1. orthorhombic GeAsSe [Pnna], Si interstitial defect (Si_i): DD-RSH-CAM (remark: a lower state may be missing; a further charge may be stable; this method missed its lab check) lowest stable charge -2 e
2. hydroxylated α-Al2O3(0001), with 15.3 bridging OH per nm², reaction O-H* + O-Co(C5H5)* → (O)2Co* + CpH (later ligand exchange; following O-H* + CoCp2 → O-Co(C5H5)* + CpH; the grafted Co is bonded to one O and two OH of the surface), 1.37 nm² cell: RPBE//r2SCAN+rVV10 (remark: r2SCAN+rVV10 missed its lab check on barriers; a spin crossing wasn't calculated; the path ends above the lowest product, and the step's own rise may be far lower; the reference surface isn't in its lowest form; the surface rearranged as it relaxed) overall barrier (largest rise from any state to a later one, desorption included) 1.71 eV
3. Cd-substituted GaSb (F-43m, 1.56% Cd occupancy on the Ga site, 2.7×10²⁰ cm⁻³), periodic dopant array, charge state q = 0, cell fixed to the undoped r2SCAN+rVV10 lattice, no SOC: LAK on r2SCAN geometries (remark: the same calculation in HSE06 missed its lab check) rise of the absorption edge (undoped host with as many holes in rigid bands) 0.319 eV, optical effective mass (undoped host with as many holes in rigid bands) 0.310 m_e, unscreened plasma energy (undoped host with as many holes in rigid bands) 1.10 eV
4. otherwise chlorine-terminated Si(001)-2×1 surface, reaction P(SiH3)3(g) → P(SiH3)2* + SiH3* (dissociative adsorption) at the two atoms of one dimer (bare Si and bare Si), cell area 2.36 nm²: r2SCAN+rVV10 zero-point correction to the activation barrier (from the adsorbed state) -0.02 eV, zero-point correction to the transition-state energy (relative to the separated reactants) 0.07 eV, zero-point correction to the adsorption energy before reaction 0.09 eV, zero-point correction to the reaction energy (from the separated reactants to the product) 0.08 eV
5. amorphous In-Zn oxide (In:Zn = 2:1), metal with the most spin at an O vacancy holding one H (charge 0; with one electron trapped on metals): HSE06 on r2SCAN geometries (remark: not checked against measurements; a learned potential made the glass; this method's Ga and In couplings were 30 to 70% too small in two measured radicals; the isotropic part lacks core polarization; such forms are almost never the stable ones; most sites may ionize in a larger cell; some sites aren't minima in HSE06; some sites ionize in HSE06; some sites have a separate and much higher structure than the next lower charge's) isotropic ¹¹⁵In hyperfine coupling (mean over 11 sites where that is In) 2891 MHz, isotropic ¹¹⁵In hyperfine coupling (lowest of 11 sites where that is In) 1027 MHz, isotropic ¹¹⁵In hyperfine coupling (highest of 11 sites where that is In) 5174 MHz, scatter (1σ) of the isotropic ¹¹⁵In hyperfine coupling (over 11 sites where that is In) 1328 MHz, isotropic ¹¹⁵In hyperfine coupling (mean over the 3 sites where it's bonded to 3 O) 2892 MHz, isotropic ¹¹⁵In hyperfine coupling (mean over the 6 sites where it's bonded to 4 O) 2838 MHz
6. monoclinic InGaZnO4 (indium gallium zinc oxide) [P2/m], Al–F complex (Al_Ga–F_i), ordered cations, spin moment of 1 μB in the 0 charge state and 0 μB in the -1 charge state: HISS + one-dimensional multiphonon theory with HSE06 coupling (remark: the carrier changes its orbital on the way; depends on where the coupling is taken; such values missed their lab check badly, and real capture can be far faster) direct multiphonon capture cross-section at 300 K (electron capture at charge 0) 1.5e-18 cm²
7. orthorhombic HfO2 (hafnium oxide) [Pca2_1], C dopant on an O site (C_O), O site type: 3 × Hf at mean 2.10 Å, spin polarization 0 μB at q = 0 and 1 μB at q = -1, metastable minimum used for q = -1: DD-r2SCAN (remark: a lower electronic state was found; one vibration describes it poorly; such values missed their lab check) Huang Rhys factor (charge 0, from the geometry of charge -1) 25, effective phonon energy (charge 0, along the 0/-1 configuration coordinate) 46 meV, Huang Rhys factor (charge -1, from the geometry of charge 0) 93, effective phonon energy (charge -1, along the 0/-1 configuration coordinate) 35 meV, emission width at 0 K (hole capture at charge -1) 0.39 eV
8. Pt(111)/w-Al0.67Sc0.33N(0001)/Pt(111) capacitor in short circuit, 8 cation planes thick, ordered alloy with zigzag chains of the rarer cation, fcc Pt strained to fit the film, abrupt single-domain model, with W in place of the metal of the electrode's first plane at its top interface, at the top electrode: TASK on r2SCAN+rVV10 geometries (remark: the same calculation in r2SCAN+rVV10 missed its lab check; an electrode reconstructed; includes any change in the interface's bonding) change in the electron barrier on polarization switching (pointing away from the electrode minus toward it) -0.94 eV
9. exchange reaction C2H4O3 + [WO3(OH)]⁻ ⇌ H2O + [WO2(C2H2O3)(OH)]⁻ in aq. solution, ligand, in any protonation state: glycolate: ωB97M-V/C-PCM//B3LYP-D4 with no outer waters (remark: not checked against measurements, and ωB97M-V/SMD's mean absolute error on binding constants is 9.3 log units) log10 of the equilibrium constant at 25 °C 8.1
10. otherwise clean GaAs(001)-β2(2×4), reaction Ga(C2H5)2* → GaC2H5* + H* + C2H4(g) (β-hydride elimination; the group's β H atom goes to a surface As atom that is two bonds from its site) at a threefold atom at the trench's edge and the dimer atom that it bears (Ga-H and As-Ga(C2H5)2), 2.55 nm² cell: HSE06-D3(BJ)//r2SCAN+rVV10 (remark: not checked against measurements) desorption energy of the gaseous product 0.51 eV
11. a-Ga-Zn-O (cation ratio Ga:Zn = 2:1), O atom (bonded to 3 Ga at 1.88 to 1.99 Å), pristine, quenched model 6: r2SCAN (remark: such values missed their lab check; a learned potential made the glass) quadrupole coupling C_Q of ¹⁷O 4.83 MHz, field-gradient asymmetry η 0.60
12. vitreous GeS2, reaction S-S + CH3OH → S-OCH3 + H-S of one molecule with one S-S bond, at one 2.06 Å bond picked as typical, with the attacked S bonded to 1 S and 1 Ge, and the leaving S to 2 S at an angle of 107° to the bond, at the transition state: r2SCAN+rVV10 (remark: a learned potential made the glass) Bader charge of the attacked S -0.14 e, Bader charge of the leaving S 0.16 e, Bader charge of the molecule's O -1.07 e, Bader charge of the transferred H 0.24 e
13. orthorhombic MoN (molybdenum nitride) [Pnma], chromium impurity atoms dissolved, chemical potentials bounded by the elemental phases or spontaneous vacancy formation, competing compounds not considered: RPBE on r2SCAN geometries (remark: the same calculation in r2SCAN missed its lab check; the perfect host can distort, which makes this less sure; this route is in doubt) equilibrium activation energy of diffusion by Mo vacancies, from its most stable site (Mo-rich) 2.76 eV, equilibrium activation energy of diffusion by Mo vacancies, from its most stable site (N-rich) 2.32 eV
14. α-quartz GeO2 [P3121], F on O's site next to a vacancy of O, charge 0, spin 1/2, about C1 symmetry, nucleus: Ge with 3 O at 1.78 to 1.79 Å, with the most spin: PBEsol on HSE06 geometries (remark: this charge is never the stable one) quadrupole coupling eQVzz/h of ⁷³Ge 21.4 MHz, net spin on the atom (in its Voronoi cell) 0.285 electrons
15. (101) surface of α-cristobalite SiO2 with OCH3 at a coverage of 4.9 nm⁻², surface C atom (bonded to 3 H, and to S of the adsorbate; 0.8 Å above the adsorbate-free surface's top heavy atom) beside reacted EtSH (split into C3H8S (with CH3 from the slab, with no bond to the surface) and H (on O)), adsorbate coverage of 0.61 per nm²: PBEsol ΔSCF on r2SCAN+rVV10 geometries (remark: its lab check passed, but had no case like this; other products may be lower) core-level C 1s binding energy (from the vacuum level of the adsorbate-free surface, calibrated to one measured line) 290.13 eV
16. cubic Y2O3 [Ia-3], Co dopant on an Y site (Co_Y), Y site type: 6 × O at mean 2.28 Å, spin polarization 6 μB at q = +2 and 5 μB at q = +1, metastable minimum used for q = +1: HSE06 (remark: the same atoms are lower as another defect; the spin is unsure; a lower electronic state was found; such values missed their lab check) emission width at 0 K (electron capture at charge +2) 0.54 eV
17. monoclinic ZrO2 [P2_1/c], Hf–O complex (Hf_Zr–O_i), charge -1, spin 1/2, about C1 symmetry, nucleus: O with 1 O at 2.04 Å, 1 Hf at 2.08 Å and 2 Zr at 2.15 to 2.21 Å, 2.04 Å from the atom with the most spin: PBEsol on HSE06 geometries (remark: this charge is never the stable one) isotropic ¹⁷O hyperfine coupling a -36.4 MHz, axial ¹⁷O hyperfine coupling b (A∥ = a + 2b) -60.8 MHz, quadrupole coupling eQVzz/h of ¹⁷O -3.92 MHz, net spin on the atom (in its Voronoi cell) 0.379 electrons
18. the reaction CH2CCHCC* → CH2CCH* + C2* on Al/Cu-terminated η2-CuAl(001) (axes b < c < a): rev-vdW-DF2 (remark: not checked against measurements) reaction energy (each species adsorbed separately) 0.76 eV
19. Al(CH3CH(CH2)CH3)3(ads) → Al(CH3CH(CH2)CH3)2(ads) + CH3CH(CH2)CH3(ads) on Ni2Al3(10-11), Al termination: r2SCAN+rVV10//rev-vdW-DF2 (remark: this method puts whole depositions too far uphill) reaction energy (each species adsorbed separately) -0.91 eV
20. F absorbed interstitially just beneath the NiAl(110) surface with Al/Ni termination, weakest-bound of 4 F_ads per cell (5.7 nm⁻²) taken to its lowest-energy site with depth between 2.15 and 4.3 Å, the rest remaining F_ads: rev-vdW-DF2 (remark: metastable, as a structure with a displaced host atom lies over 1 eV lower) largest displacement of a host atom (in the cell, from all its F atoms together) 0.93 Å, strain energy of the host lattice (in the cell, from all its F atoms together) 2.75 eV
21. substrate-free Hf0.5Zr0.5O2 film with a thickness of 6 cation layers, cut parallel to the (001) plane of the polar Pca21 crystal, NH3 coverage of 2 per 26 Å² on each side, polar axis along [001], Hf and Zr on alternating planes, faces identified by the as-cut polarization: one-shot HSE06 on r2SCAN+rVV10 orbitals and geometries (remark: not checked against measurements; the film left that phase as it relaxed, and what it became depends on the search; sensitive to the arrangement of H; the k-mesh can miss a band edge) ionisation energy (polarization's positive face) 5.09 eV, ionisation energy (polarization's negative face) 5.10 eV
22. intact Ga–O bond close to the SiO2/polar-face GaN interface, 0.0 Å into the GaN from interface 1, the Ga face, (0001), of GaN against SiO2, total charge 0, reaction: Ga-O + H2O → Ga-OH + H-O: HSE06 (remark: one path at one site in one model; the end is hardly a minimum; not checked against measurements) energy of the final state relative to the neutral site alone and H2O in the gas -1.13 eV
23. Zn2SnO4 [P4122], interstitial Pd: HSE06 (remark: a further charge may be stable; a lower state may be missing; this method missed its lab check) highest stable charge 4 e, lowest stable charge 0.00 e
24. reaction Ir(C2H4)2(Cp)* → Ir(C2H4)(Cp)* + C2H4* on Ir(111) precovered with 1.2 (Cp) per nm², supercell area of 1.61 nm²: harmonic transition-state theory on r2SCAN+rVV10//rev-vdW-DF2 (remark: the same calculation in rev-vdW-DF2 missed its lab check on clean surfaces' barriers; no saddle was found on the path; may be too fast, as any rise to the separated fragments isn't counted) log10 of the forward rate constant in s⁻¹ (200 °C) -0.2, log10 of the forward rate constant in s⁻¹ (300 °C) 2.7, log10 of the forward rate constant in s⁻¹ (400 °C) 4.8, log10 of the reaction probability per collision from the gas (300 °C, if the layer doesn't block it) -5.8
25. bare (10-10) surface of GaN, ordered monolayer of the carboxylic acid C12H24O2 (R-COOH → RCOO* + H*, R = undecyl, H* on a surface anion), Γ = 3.04 molecules nm⁻², 1/cell: r2SCAN+rVV10 on rev-vdW-DF2 geometries (remark: this kind of calculation missed its lab check; such changes were mostly too negative) change in work function on coating (the step in the vacuum level, with no band bending) -1.14 eV
26. polar orthorhombic HfO2 whose cation sites are 12.5% Y and 6.25% Ge, with 3.12% of the O sites vacant to compensate, σ = 0, Hf26Y4Ge2O62 SQS (one configuration), monodomain, direction 1 = longest axis, direction 3 = +P defined from the fluorite structure: LDA (remark: not checked against measurements) elastic constant C44 55 GPa, elastic constant C55 67 GPa, elastic constant C66 101 GPa
27. Ti2N [P42/mnm], Re migration by the vacancy mechanism, on Ti's site, paired with a vacancy of Ti: r2SCAN magnetic moment of Re (at the transition state) 0.69 μB, relaxation volume (at the transition state) -1.8 Å³, shortest Re-N distance (at the transition state) 2.02 Å, shortest Re-Ti distance (at the transition state) 2.57 Å
28. amorphous In-Ga-Zn-O (In:Ga:Zn = 2:3:1), Zn atom (bonded to 5 O; 3.32 Å from the defect) at an O vacancy holding two H (charge 0; as two H on metals; the missing O was bonded to 1 In, 2 Ga and 1 Zn; nearest metals Ga at 2.0 Å, Ga at 2.2 Å, In at 2.3 Å, Zn at 2.8 Å and Ga at 3.4 Å): r2SCAN (remark: such values missed their lab check; a learned potential made the glass) quadrupole coupling C_Q of ⁶⁷Zn 20.4 MHz, field-gradient asymmetry η 0.58
29. polar o-Hf0.5Zr0.5O2 co-doped with cation-site Y (3.12%) and anion-site F (1.56%), zero stress, one Zr16Hf15YO63F special quasirandom structure (SQS): r2SCAN+rVV10 mean Bader charge of Y 2.26 e, mean Bader charge of Hf 2.73 e, mean Bader charge of Zr 2.69 e, mean Bader charge of O -1.36 e, mean Bader charge of F -0.82 e
30. amorphous form of ZrF4, reaction Zr* + TMEDA(g) → Zr(TMEDA)* (TMEDA = tetramethylethylenediamine) at a top Zr atom (originally bonded to 6 F), 1.39 nm² supercell: HSE06-D3(BJ)//r2SCAN+rVV10 (remark: not checked against measurements; one site of one small amorphous model) reaction energy of the ligand's uptake -2.34 eV
31. a-In-Ga-O (cation ratio In:Ga = 1:1), O atom (neighbours Ga at 1.85 Å (which has 5 O), Ga at 1.97 Å (4 O), In at 2.17 Å (5 O), In at 2.54 Å (6 O); 2.48 Å from the defect) at an O vacancy holding two H (charge 0; as two H on metals; the missing O was bonded to 2 In and 2 Ga; nearest metals Ga at 2.2 Å, Ga at 2.2 Å, In at 2.3 Å, In at 2.8 Å and In at 3.4 Å): r2SCAN (remark: not checked against measurements; a learned potential made the glass; with the core hole its sign may differ) initial-state O 1s binding-energy shift (relative to its element's mean in the defect-free film) -0.55 eV, initial-state O 1s binding-energy shift (relative to the same atom without the defect) -0.53 eV
32. H adatom on single-layer 1T-HfSe2: transition-state theory on PBEsol with r2SCAN+rVV10's prefactor (remark: the same calculation in r2SCAN+rVV10 missed its lab check on barriers; only a scale, as the barrier is under 3 kT) rate per path of hopping in the easiest direction (400 °C) 1.8e+12 s⁻¹